{"formula": "(60-61) twin grain boundary in WC-structured TaN", "xc": "r2SCAN meta-GGA", "remark": "a lower structure may exist", "d_min(N-N) [angstrom]": 2.73, "smallest distance between an nitrogen atom and any tantalum atom [angstrom]": 2.04, "d_min(Ta-Ta) [angstrom]": 2.74}